Calculated properties

thiophene adsorbed on bare Mo(110), non-dissociative adsorption, θ = 0.89 nm⁻² / vdW-DF2 (remark: at best metastable, as a reacted form is lower in r2SCAN+rVV10) / shortest S(adsorbate)-Mo(surface) bond length: 2.55 angstrom